Hf-Mn compound Hf₄Mn (I4/m) by PBEsol+DMFT -> calculated band gap E_g 0.00 eV
ytterbium iron germanide (YbFeGe) (C2/m) by HSE06 hybrid DFT -> calculated band gap E_g 0.00 eV